[HSE06 on r2SCAN+rVV10 geometries] polar Pca2₁ phase of Hf₀.₅Zr₀.₅O₂ with 3.12 cat.% Mg and compensating vacancies on 1.56% of O sites, zero stress, single Zr₁₆Hf₁₅MgO₆₃ SQS, homogeneous polarization switching via Pbcm, O ions crossing the cation planes: computed VBM–CBM gap (at the transition state) = 5.02 eV
[DFT (LDA)] monoclinic (P21/c) HfO2 with Mg on 3.12% of the cation sites and compensating vacancies on 1.56% of the O sites, clamped to the polar phase's (001) plane at +3% biaxial strain, in its own lowest orientation, one quasi-random Hf31MgO63 cell (remark: not checked against measurements): computed VBM–CBM gap (counting any defect levels) = 3.95 eV
[r2SCAN+rVV10] HfO₂ with the monoclinic P21/c structure and dual cation substitution by Y (3.12%) and Nb (3.12%), relaxed lattice parameters and positions (zero stress), one Hf₃₀YNbO₆₄ SQS, no configurational averaging (remark: not checked against measurements): computed VBM–CBM gap (counting any defect levels) = 3.45 eV
[DFT (LDA)] wurtzite GaN with Zn on 16.7% of the cation sites and Zr on 16.7% of the cation sites, stress-free, one quasi-random Ga32Zn8Zr8N48 cell (remark: the same calculation in HSE06 missed its lab check): computed VBM–CBM gap (counting any defect levels) = 1.49 eV
[DFT (PBEsol)] monoclinic ZrO₂ (P21/c) with 3.12% of its metal sites occupied by Sn and 1.56% of its O sites empty, the vacancies being uncompensated, relaxed lattice parameters and positions (zero stress), one Zr₃₁SnO₆₃ SQS, no configurational averaging (remark: not checked against measurements): computed VBM–CBM gap (counting any defect levels) = 2.32 eV
[HSE06 on r2SCAN+rVV10 geometries] wurtzite GaN with Ca on 16.7% of the cation sites and Hf on 16.7% of the cation sites, stress-free, one quasi-random Ga32Ca8Hf8N48 cell (remark: this method missed its lab check): computed VBM–CBM gap (counting any defect levels) = 2.46 eV
[DFT (LDA)] t-Hf₀.₅Zr₀.₅O₂:Mg (P42/nmc) with 3.12% Mg on the cation sublattice and 1.56% charge-compensating V_O on the O sublattice, Zr₁₆Hf₁₅MgO₆₃ SQS supercell, one configuration, matched to the polar phase's (001) plane at 0% biaxial strain, own lowest-energy orientation (remark: not checked against measurements): computed VBM–CBM gap (counting any defect levels) = 4.09 eV
[HSE06 on r2SCAN+rVV10 geometries] GaN:Lu (8.33 cat%), layered hexagonal structure with the layers fixed flat, lattice-matched in plane to wurtzite (0001), biaxially strained by -2%, one SQS supercell (Ga₄₄Lu₄N₄₈) (remark: this method missed its lab check): computed VBM–CBM gap (counting any defect levels) = 2.98 eV
[HSE06 on r2SCAN+rVV10 geometries] polar orthorhombic (Pca21) HfO₂, (111) film, equibiaxial strain -3%, lowest known unconstrained path from this search for polarization switching in 32 f.u.: computed VBM–CBM gap (at the transition state) = 6.18 eV
[hybrid DFT (HSE06)] polar orthorhombic (Pca21) Hf0.5Zr0.5O2 with Sc on 6.25% of the cation sites and compensating vacancies on 1.56% of the O sites, stress-free, one quasi-random Hf15Zr15Sc2O63 cell (remark: not checked against measurements): computed VBM–CBM gap (counting any defect levels) = 5.10 eV
[HSE06 on r2SCAN+rVV10 geometries] (In, F)-codoped TiO₂ in the α-PbO₂ structure (2 In_Ti + 2 F_O in 8 f.u.), lowest-energy config. found, stress = 0, SG P1̄ (remark: not checked against measurements; the α-PbO2-type cell's phonons weren't tested): computed VBM–CBM gap = 4.61 eV
[r2SCAN+rVV10] monoclinic (P21/c) Hf0.5Zr0.5O2 with Ti on 37.5% of the cation sites, stress-free, one quasi-random Ti12Hf10Zr10O64 cell (remark: not checked against measurements): computed VBM–CBM gap (counting any defect levels) = 3.06 eV
[HSE06 on r2SCAN+rVV10 geometries] lithium- and zirconium-codoped wurtzite GaN, with 2.08% and 4.17% of cation sites occupied, respectively, stress-free, one Ga₄₅Zr₂LiN₄₈ SQS, homogeneous ferroelectric reversal along the path through the layered-hexagonal nonpolar reference: computed VBM–CBM gap (at the transition state) = 2.62 eV
[DFT (LDA)] polar Pca2₁ phase of Hf₀.₅Zr₀.₅O₂ with 18.8 cat.% Al and compensating vacancies on 4.69% of O sites, relaxed lattice parameters and positions (zero stress), one Hf₁₃Zr₁₃Al₆O₆₁ SQS, no configurational averaging (remark: not checked against measurements): computed VBM–CBM gap (counting any defect levels) = 3.83 eV
[DFT (r2SCAN)] polar orthorhombic (Pca21) ZrO₂ with N on 3.12% of the anion sites and compensating vacancies on 1.56% of the O sites, Zr₃₂O₆₁N₂ cell, film with (111) orientation at +2% equibiaxial strain (remark: not checked against measurements): computed VBM–CBM gap (counting any defect levels) = 3.69 eV
[HSE06 on r2SCAN+rVV10 geometries] polar Pca2₁ phase of ZrO₂ with 6.25 cat.% In and compensating vacancies on 1.56% of O sites, (001) film, ε_xx = ε_yy = 0%, single SQS cell (Zr₃₀In₂O₆₃) (remark: not checked against measurements): computed VBM–CBM gap (counting any defect levels) = 4.96 eV
[HSE06 on r2SCAN+rVV10 geometries] monoclinic (P21/c) HfO2 with La on 6.25% of the cation sites and Ta on 6.25% of the cation sites, clamped to the polar phase's (001) plane at 0% biaxial strain, in its own lowest orientation, one quasi-random Hf28La2Ta2O64 cell (remark: not checked against measurements): computed VBM–CBM gap (counting any defect levels) = 5.24 eV
[rev-vdW-DF2] niobium tetrachloride (NbCl₄) [C2/m, No. 12] (remark: on a k-mesh that can miss the band edges): computed VBM–CBM gap = 0.97 eV
[HSE06 on r2SCAN+rVV10 geometries] monoclinic Hf₀.₅Zr₀.₅O₂, space group P21/c, with Ti substituted on 18.8% of the cation sublattice, relaxed lattice parameters and positions (zero stress), one Hf₁₃Zr₁₃Ti₆O₆₄ SQS, no configurational averaging (remark: not checked against measurements): computed VBM–CBM gap (counting any defect levels) = 4.54 eV
[HSE06 on r2SCAN+rVV10 geometries] polar orthorhombic (Pca21) ZrO₂ with Gd on 6.25% of the cation sites and Ta on 6.25% of the cation sites, relaxed lattice parameters and positions (zero stress), one Zr₂₈Gd₂Ta₂O₆₄ SQS, no configurational averaging (remark: not checked against measurements; 4f levels left out): computed VBM–CBM gap (counting any defect levels) = 5.27 eV
[r2SCAN+rVV10] 180° ferroelectric domain wall lying in the (314̄0) plane of wurtzite InN, kinked IDB*, kink spacing 3½ cells, migrating by kink motion, +2% biaxial strain perpendicular to the polar axis (remark: not checked against measurements; one structure has almost no gap; small changes of the gap are unreliable): computed VBM–CBM gap (of a single domain, on the supercell's k-mesh) = 0.12 eV, computed VBM–CBM gap (with the walls, on the supercell's k-mesh) = 0.01 eV, E_VBM − E_VBM(single domain) = 0.08 eV, conduction band edge energy referenced to the single-domain conduction band edge = -0.02 eV
[DFT (PBEsol)] rock salt Al0.67Sc0.33N with Ca on 8.33% of the cation sites and O on 8.33% of the anion sites, stress-free, one quasi-random Al28Sc16Ca4N44O4 cell (remark: the same calculation in HSE06 missed its lab check): computed VBM–CBM gap (counting any defect levels) = 1.36 eV
[HSE06 on r2SCAN+rVV10 geometries] perovskite-type SrTiO₃/LaScO₃ superlattice with (110) interfaces, m = 1 and n = 1 cation layers, stress σ = 0, P21 (remark: not checked against measurements): computed VBM–CBM gap = 4.70 eV
[DFT (r2SCAN)] zinc blende GaN co-doped with 25% Mg and 25% Si on the cation sites, relaxed lattice parameters and positions (zero stress), one Ga₂₄Mg₁₂Si₁₂N₄₈ SQS, no configurational averaging (remark: the same calculation in HSE06 missed its lab check): computed VBM–CBM gap (counting any defect levels) = 2.23 eV